Computed values

| Formula | System | Method | Mean length of the C atom's bonds to the host (in the top atomic layer) [Å] | Mean length of the C atom's bonds to the host (in the second atomic layer) [Å] | Mean length of the C atom's bonds to the host (in the third atomic layer) [Å] | Mean length of the C atom's bonds to the host (in the fourth atomic layer) [Å] | Mean length of the C atom's bonds to the host (in the sixth atomic layer) [Å] |
|---|---|---|---|---|---|---|---|
| clean AlSb(110) surface | neutral C atom on Sb's site, A = 1.61 nm² per surface cell | r²SCAN+rVV10 | 1.97 | 2.01 | 2.03 | 2.03 | 2.04 |